Calculated properties

Calculations on conduction electrons in ScInSnF6 (scandium indium tin fluoride) [P3m1] with r²SCAN + SOC yield a maximum PF/τ at room temperature with a Seebeck coefficient of at least 100 μV/K in magnitude of 9.7 ×10¹⁰ W/(m K² s).
With r²SCAN + SOC, we obtain for p-type carriers in CuGaTeSe [I212121] (remark: The undoped crystal's own electrons and holes change the coefficient by 10 μV/K or more up to 10¹⁸ per cm³ at 600 K and up to 10¹⁹ at 900 K, and the second set's often at heavier doping and lower temperature too. Those values, of which some even have their sign reversed, hang on the gap, and on giving electrons and holes the same relaxation time. r2SCAN usually makes a gap too narrow. HSE06 gives these bands a gap of 1.09 eV) a largest ratio of power factor to scattering time at room temperature of 7.6 ×10¹⁰ W/(m K² s), a largest ratio of power factor to scattering time at 600 K of 29 ×10¹⁰ W/(m K² s) and a largest ratio of power factor to scattering time at 900 K of 53 ×10¹⁰ W/(m K² s).
With r²SCAN + SOC, we obtain for p-type carriers in Cs2YbCl4 (cesium ytterbium chloride) [I4/mmm] (remark: The undoped crystal's own electrons and holes change the coefficient by 10 μV/K or more up to 10¹⁹ per cm³ at 300 K, up to 10²¹ at 600 K and up to 10²¹ at 900 K, and the second set's often at heavier doping and lower temperature too. Those values, of which some even have their sign reversed, hang on the gap, and on giving electrons and holes the same relaxation time. r2SCAN usually makes a gap too narrow. HSE06 gives these bands a gap of 2.19 eV; The holes are so heavy that they may hop rather than move in bands, which the calculation assumes) a largest ratio of power factor to scattering time at room temperature of 3.2 ×10¹⁰ W/(m K² s) and a largest ratio of power factor to scattering time at 600 K of 1.3 ×10¹⁰ W/(m K² s).
With HSE06 + SOC, we obtain for p-type carriers in Sr2Zr3O8 (strontium zirconium oxide) [C2/m] a largest ratio of power factor to scattering time at room temperature of 13 ×10¹⁰ W/(m K² s), a largest ratio of power factor to scattering time at 600 K of 21 ×10¹⁰ W/(m K² s) and a largest ratio of power factor to scattering time at 900 K of 23 ×10¹⁰ W/(m K² s).
Calculations on holes in Ca2ZnO3 [Cmc21] with r²SCAN + SOC yield a largest ratio of power factor to scattering time at room temperature of 32 ×10¹⁰ W/(m K² s), a largest ratio of power factor to scattering time at 600 K of 40 ×10¹⁰ W/(m K² s) and a largest ratio of power factor to scattering time at 900 K of 45 ×10¹⁰ W/(m K² s).
With HSE06 + SOC, we obtain for p-type carriers in CdGaSbTe [R3m] a largest ratio of power factor to scattering time at room temperature of 3.8 ×10¹⁰ W/(m K² s), a largest ratio of power factor to scattering time at 600 K of 13 ×10¹⁰ W/(m K² s) and a largest ratio of power factor to scattering time at 900 K of 25 ×10¹⁰ W/(m K² s).
With r²SCAN + SOC, we obtain for conduction electrons in Ag2AlBS4 [I-4] a largest ratio of power factor to scattering time at room temperature of 6.0 ×10¹⁰ W/(m K² s), a largest ratio of power factor to scattering time at 600 K of 27 ×10¹⁰ W/(m K² s) and a largest ratio of power factor to scattering time at 900 K of 50 ×10¹⁰ W/(m K² s).
Calculations on conduction electrons in NaNiIO6 [P312] with r²SCAN + SOC yield a largest ratio of power factor to scattering time at room temperature of 13 ×10¹⁰ W/(m K² s), a largest ratio of power factor to scattering time at 600 K of 20 ×10¹⁰ W/(m K² s) and a largest ratio of power factor to scattering time at 900 K of 20 ×10¹⁰ W/(m K² s).